Computed values

[LDA] Hf3 N8 Si3 [Imm2, #44]: calculated min. direct gap = 2.060 eV
[r²SCAN] Sn3Si5C4Ge4 [P3m1], at 10 GPa: DOS near E_F (about ±0.4 eV) = 0.144 states/eV per atom
[HSEsol] MgAuP [P-62m]: calculated E_gap = 0.0 eV
[PET-OMat-S (machine-learned potential)] CrIr3 intermetallic [Pm-3m, #221]: lowest ω_opt(Γ) (< 0 if imaginary) = 112.7 cm^-1
[r²SCAN] CoAgSn8 intermetallic [C222, #21]: ΔE_f = 0.1 eV atom⁻¹
[PBE0] copper indium gallium selenide (Cu3In2GaSe6) [P-4m2, #115], under biaxial strain of +0.5% in the (001) plane: calculated E_gap = 1.4 eV
[LDA] B2 platinum manganese (remark: not the ground state; doubtful): DOS near E_F (about ±0.2 eV) = 0.915 states/eV per atom, Fermi velocity averaged over the Fermi surface = 3.662 10⁵ m/s, spin polarization around the Fermi energy = -38.43 %
[GGA-PBE] HfNbO4 [Pmmn], +1% biaxial strain in the (001) plane: a-axis lattice constant = 3.610 Å, b = 3.628 Å, cell length c = 10.33 Å, density = 8.231 g/cm^3, average nearest-neighbor distance = 2.060 Å, shortest O–neighbor distance in the first coordination shell = 2.049 Å
[PET-OMat-S (machine-learned potential)] lithium cobalt oxide (LiCo7O8) [R-3m, #166] (remark: doubtful): cell volume per atom = 10 A^3/atom
[GGA-PBEsol] VSn2 intermetallic [P6422, #181], +2.4% axial strain in the [0001] direction: DOS near E_F (about ±0.2 eV) = 0.681 states/eV per atom, spin polarization around the Fermi energy = 28.44 %, largest atomic spin magnetic moment = 0.647 μB, E_strain = 5.895 meV per atom, σ (uniaxial, tension positive) = 4.101 GPa
[r²SCAN] silver nickel zirconium fluoride (AgNiZr2F11) [C2/m, #12]: largest atomic spin magnetic moment = 1.800 μB
[GGA-PBE] BaSbCl [Cc], +1.5% uniaxial strain along [010]: cell volume per atom = 38 A^3/atom
[GGA-PBE] titanium orthosilicate (TiSiO4) [Cmmm, #65], under biaxial strain of +1.5% in the (010) plane: directionally averaged hole effective mass (harmonic mean) = 1.879 m₀, E_strain = 9.156 meV per atom, mean in-plane stress (negative in compression) = 10.12 GPa
[GGA-PBEsol] Br2 N2 Sr2 Ti1 [I4/mmm, #139], pressurized to 10 GPa: a-axis lattice constant = 4.020 Å, cell length c = 14.76 Å, density = 5.721 g/cm^3, average nearest-neighbor distance = 2.358 Å
[PBE+U] sodium manganese tungsten oxide (NaMnWO4) [P4122, #91]: cell volume per atom = 13 A^3/atom
[GGA-PBEsol] gallium aluminum nitride (GaAlN2) [P3m1, #156]: static relative permittivity = 9
[PET-OMat-S (machine-learned potential)] titanium iridium nickel silicide (Ti2IrNiSi2) [P21/m, #11], +1.5% axial strain in the [001] direction: E_strain = 2.014 meV per atom, σ (uniaxial, tension positive) = 3.151 GPa
[PBE+U] strontium cobalt nickel fluoride (Sr2CoNi2F10) [C2/m, #12]: ΔE_f = -3.1 eV atom⁻¹
[GGA-PBEsol] MgCdZnSe3 [P3m1], on the lattice of MgCdZnS3: calculated E_gap = 1.4 eV
[PET-OMat-S (machine-learned potential)] lanthanum nickel tin hydride (LaNiSnH2) [P63/mmc, #194], -1.5% axial strain in the [0001] direction: cell volume per atom = 15 A^3/atom
[GGA-PBE] lithium silver nitride (Li7Ag2N3) [R-3m, #166]: K_0 = 63 GPa
[MACE-MPA-0+D3(BJ) (machine-learned potential)] Cu1 I4 Sb1 [P2/m, #10]: ΔE_f = -0.5 eV atom⁻¹
[GGA-PBEsol] As1 Mn2 Na2 P1 [P4mm, #99] (remark: not the ground state): ΔE_f = -0.4 eV atom⁻¹
[LDA] Ge2 In2 O5 [P-3m1, #164] (remark: doubtful: the gap is so narrow that the bands may be inverted): electron effective mass = 0.17 m₀
[mBJ] sinoite (disilicon dinitride oxide), +2.4% biaxial strain parallel to (010), zero out-of-plane strain: electron effective mass = 0.47 m₀
[PBE+U] B4 O12 V3 Y1 [R32, #155]: a-axis lattice constant = 9.661 Å, cell length c = 7.714 Å
[GGA-PBEsol] Si2CN4 [Aea2], -2.4% biaxial strain in the (001) plane: longest Si–neighbour distance in the first coordination sphere = 1.725 Å, ε_zz (z normal to the (001) plane) = 0.297 %
[GFN1-xTB (tight binding)] Ge9Sn2Si [Cm]: cell volume per atom = 25 A^3/atom
[GGA-PBEsol] Bi1 I6 Sb1, sheet, +1.6% equibiaxial in-plane strain: electron affinity χ = 4.0 eV
[GGA-PBEsol] copper gallium oxide (Cu3GaO3) [R32, #155]: density = 6.427 g/cm^3, average nearest-neighbor distance = 1.867 Å, a-axis lattice constant = 9.872 Å, cell length c = 2.832 Å, Cu-site bond length averaged over the 2 nearest neighbours = 1.984 Å
[GGA-PBEsol] magnesium zinc oxide (MgZnO2) [P3m1, #156], +1.5% axial strain in the [0001] direction: a-axis lattice constant = 3.250 Å, cell length c = 20.86 Å, density = 4.236 g/cm^3, average nearest-neighbor distance = 1.976 Å, shortest Mg–neighbor distance in the first coordination shell = 1.964 Å, longest Mg–neighbour distance in the first coordination sphere = 1.994 Å
[GLLB-SC] Ge1 O4 Si1 [C2221, #20], +1% axial strain in the [001] direction: electron effective mass = 0.59 m₀